Q: What does TM give for Rh_{S} (site 1 of 3) in pentavanadium octasulfide (V5S8) (space group C2/m, #12) (1 in 16) (remark: doubtful: it includes the strain energy of another functional's geometry)?
A: The energy of substitution is 3.33 eV.

Task: estimate the HSE12 result for Ba1 Bi1 Ge1 Pt2 (space group P2_1/m, #11).
Answer: theoretical energy band gap 0.00 eV